We ran DD-RSH-CAM on the La(C) defect in 4H-silicon carbide (lattice site of multiplicity 2 and Wyckoff letter b, bonded to 4 Si, bond lengths averaging 1.88 Å) (remark: this method missed its lab check on levels) and found that its zero-phonon transition energy for hole capture by the q = -1 defect is 2.36 eV, its reorganization energy for hole capture by the q = -1 defect is 0.25 eV, its mean phonon energy Eph for capture of a hole by the -1 charge state is 80 meV, its lower limit on the Huang–Rhys factor for hole capture by a center of charge -1 is 3.1, its classical energy barrier for hole capture by multiphonon emission at charge -1 is 4.44 eV and its emission peak energy for radiative hole capture in charge state -1 is 2.11 eV. We ran DFT-HSE06 on the Ta(Hf) defect in HfZrO4 (HZO) (space group P2_1) (ordered alloy) (remark: this method missed its lab check on levels) and found that its zero-phonon transition energy for hole capture by the q = 0 defect is 4.68 eV, its reorganization energy for hole capture by the q = 0 defect is 0.89 eV, its mean phonon energy Eph for capture of a hole by the 0 charge state is 78 meV, its lower limit on the Huang–Rhys factor for hole capture by a center of charge 0 is 11.4, its classical energy barrier for hole capture by multiphonon emission at charge 0 is 4.05 eV and its emission peak energy for radiative hole capture in charge state 0 is 3.79 eV.